According to HSE06, a W interstitial defect in zincblende GaAs (F-43m, No. 216) (total magnetization (μB): 2 for q = +2, 1 for q = +1) (remark: such barriers missed their lab check, and real ones can be far lower) has a Marcus barrier height for electron trapping at the defect with charge +2 of 0.71 eV and a Marcus barrier for hole capture in charge state +1 of 0.13 eV. At the HISS level, the vacancy–Lu complex (V_{O}–Lu_{Hf}) in baddeleyite-type HfO2 (O sublattice position coordinated by 3 Hf atoms, mean separation 2.08 Å, total spin magnetization 0 μB (charge state -1), 1 μB (charge state -2)) (remark: the pair isn't bound at some charges; from an extrapolated curve; such barriers missed their lab check, and real ones can be far lower) shows a Marcus barrier height for electron trapping at the defect with charge -1 of 0.12 eV. According to DD-r²SCAN, the vacancy–vacancy complex (V_{O}–V_{O}) in HfZrO4 (Pc, No. 7) (O sites coordinated by 2 Hf + 1 Zr (mean bond 2.11 Å) and by 2 Hf + 2 Zr (mean bond 2.19 Å), magnetic moment 1 μB for q = +3 and 0 μB for q = +2, q = +3 in its metastable geometry) (remark: one charge is never the lowest (negative U); the pair isn't bound at some charges; such barriers missed their lab check, and real ones can be far lower) has a Marcus barrier height for electron trapping at the defect with charge +3 of 0.45 eV. According to r²SCAN, Ir substituting for Ga in zincblende GaP (F-43m, No. 216) (spin-polarized, total moment 0 μB at charge state 0 and 1 μB at charge state -1, not the lowest-energy structure but a metastable one at charge state -1) (remark: the spin is unsure; such barriers missed their lab check, and real ones can be far lower) has a Marcus barrier height for electron trapping at the defect with charge 0 of 0.73 eV and a Marcus barrier for hole capture in charge state -1 of 1.24 eV. At the DD-r²SCAN level, Y substituting for Ge in tetragonal GeO2 (total magnetization (μB): 1 for q = 0, 0 for q = -1) (remark: the carrier changes its orbital on the way; from an extrapolated curve; such barriers missed their lab check, and real ones can be far lower) shows a Marcus barrier height for electron trapping at the defect with charge 0 of 1.16 eV, a ΔEb for hole capture, q = -1 (classical, from potential energy curves along the configuration coordinate) of 0.02 eV and a Marcus barrier for hole capture in charge state -1 of 0.03 eV. According to DD-r²SCAN, vanadium substituting for Ti in anatase TiO2 (total magnetization (μB): 0 for q = +1, 1 for q = 0) (remark: the carrier changes its orbital on the way; such barriers missed their lab check, and real ones can be far lower) has a Marcus barrier height for electron trapping at the defect with charge +1 of 0.14 eV. According to HSE06, Cl on C's site next to vanadium (V, which isn't a vacancy) on Si's site in 4H-SiC (P63mc) (on the quasi-cubic site of C and the quasi-cubic site of Si, net spin 1 μB at charge +3 and 2 μB at charge +2) (remark: such barriers missed their lab check, and real ones can be far lower) has a Marcus barrier height for electron trapping at the defect with charge +3 of 2.05 eV and a Marcus barrier for hole capture in charge state +2 of 0.01 eV. According to HISS, the Si–Mg complex (Si_{N}–Mg_{Si}) in beta-Si3N4 (N site with 3 Si ligands, mean bond length 1.73 Å, net spin moment 1 μB when the charge is +2 and 0 μB when it is +1, metastable geometry at charge +2) (remark: such barriers missed their lab check, and real ones can be far lower) has a Marcus barrier height for electron trapping at the defect with charge +2 of 2.17 eV, a ΔEb for hole capture, q = +1 (classical, from potential energy curves along the configuration coordinate) of 0.19 eV and a Marcus barrier for hole capture in charge state +1 of 0.12 eV.